Calculated properties

Calculations on triclinic B2 O5 Zn2 in No. 2 with r2SCAN meta-GGA yield a hole mass (at 7° from b) of 4.9 m_e, a hole mass (at 10° from the normal to the ab plane) of 5.0 m_e and a hole mass (at 13° from the normal to the bc plane) of 12 m_e.

With r2SCAN+U, we obtain for monoclinic Li4 Mn3 O8 Sn1 in No. 12 a hole mass (at 18° from the normal to the ab plane) of 1.9 m_e and a hole mass (along b) of 4.6 m_e.

Calculations on trigonal I6 Sb1 Tl1 V1 in No. 149 with r2SCAN+U+rVV10 yield a hole mass (in the ab plane) of 7.5 m_e and a hole mass (along c) of 7.0 m_e.

With r2SCAN meta-GGA, we obtain for triclinic O7 Te2 Zn2 in No. 1 a hole mass (at 6° from [1−10]) of 3.1 m_e, a hole mass (at 6° from [11−1]) of 14 m_e and a hole mass (at 18° from [111]) of 19 m_e.

With r2SCAN meta-GGA, we obtain for Li3AsO4 in Pmn21 a hole mass (along a) of 3.7 m_e, a hole mass (along c) of 5.2 m_e and a hole mass (along b) of 5.7 m_e.

With r2SCAN+rVV10, we obtain for orthorhombic Fr2 Mn1 Te2 in No. 72 a hole mass (along c) of 2.9 m_e and a hole mass (along a) of 3.1 m_e.

With r2SCAN meta-GGA, we obtain for LiIrF5 in C2/c a hole mass (along c) of 1.8 m_e.

With r2SCAN+rVV10, we obtain for C8H18N8O4S2 in P21/c a hole mass (along c) of 2.1 m_e and a hole mass (along b) of 11 m_e.

With r2SCAN meta-GGA, we obtain for monoclinic S1 Sc2 Se2 in No. 12 a hole mass (at 7° from the normal to the ab plane) of 0.44 m_e, a hole mass (along b) of 0.65 m_e and a hole mass (at 7° from a) of 0.78 m_e.

Calculations on monoclinic Bi1 Ca2 Ga1 O6 in No. 14 with r2SCAN meta-GGA yield a hole mass (at 9° from a) of 3.0 m_e, a hole mass (along b) of 3.9 m_e and a hole mass (at 9° from the normal to the ab plane) of 5.7 m_e.

Calculations on C16H14N2O3S2 in P-1 with r2SCAN+rVV10 yield a hole mass (along a) of 2.9 m_e.

With r2SCAN+rVV10, we obtain for trigonal ordered CdTe0.2S0.8 in No. 156 a hole mass (in the ab plane) of 0.49 m_e.

With r2SCAN+rVV10, we obtain for monoclinic Bi1 Sb1 Te3 in No. 11 a hole mass (along b) of 0.49 m_e, a hole mass (at 10° from the normal to the ab plane) of 0.63 m_e and a hole mass (at 10° from a) of 0.69 m_e. In the lab, Bi1 Sb1 Te3 (R-3m) shows a hole mass of 0.14 m_e (single crystal, cyclotron mass, field normal to sample surface, p-type metallic sample, Shubnikov-de Haas oscillations).

Calculations on orthorhombic C8H12S2 in No. 64 with r2SCAN+rVV10 yield a hole mass (along b) of 1.1 m_e, a hole mass (along a) of 1.4 m_e and a hole mass (along c) of 1.7 m_e.

Calculations on C8H22I4N2Pb in P21/c with r2SCAN+rVV10 yield a hole mass (along c) of 0.43 m_e and a hole mass (along b) of 0.46 m_e.

Calculations on tetragonal Ba1 Mn2 Sb2 in No. 139 with r2SCAN+rVV10 yield a hole mass (in the ab plane) of 2.0 m_e and a hole mass (along c) of 0.37 m_e.

Calculations on monoclinic C12H16N2O4S2 in No. 4 with r2SCAN+rVV10 yield a hole mass (along b) of 16 m_e.

With r2SCAN+rVV10, we obtain for monoclinic Cl1 F3 Sn2 in No. 11 a hole mass (at 3° from [10−1]) of 0.71 m_e, a hole mass (along b) of 1.0 m_e and a hole mass (at 23° from [101]) of 3.2 m_e.

With r2SCAN meta-GGA, we obtain for orthorhombic Ag1 H4 Li3 in No. 31 a hole mass (along c) of 0.44 m_e, a hole mass (along b) of 1.4 m_e and a hole mass (along a) of 3.5 m_e.

Calculations on monoclinic Cs5 O6 Re1 in No. 12 with r2SCAN meta-GGA yield a hole mass (at 6° from [101]) of 3.1 m_e, a hole mass (at 8° from [10−1]) of 11 m_e and a hole mass (along b) of 13 m_e.

With r2SCAN meta-GGA, we obtain for tetragonal Cu2 La1 O2 Sc1 Se2 in No. 99 a hole mass (in the ab plane) of 0.60 m_e and a hole mass (along c) of 2.6 m_e.

With r2SCAN meta-GGA, we obtain for Nd3IrO7 in Pm a hole mass (at 2° from c) of 2.1 m_e, a hole mass (along b) of 3.3 m_e and a hole mass (at 2° from the normal to the bc plane) of 9.7 m_e.

With r2SCAN+rVV10, we obtain for monoclinic Br4 Li1 Pb1 Rb1 in No. 11 a hole mass (along b) of 1.4 m_e, a hole mass (at 16° from the normal to the bc plane) of 2.1 m_e and a hole mass (at 16° from c) of 4.7 m_e.

With r2SCAN meta-GGA, we obtain for tetragonal Ag2 S4 Tl1 V1 in No. 121 a hole mass (in the ab plane) of 0.49 m_e and a hole mass (along c) of 0.25 m_e.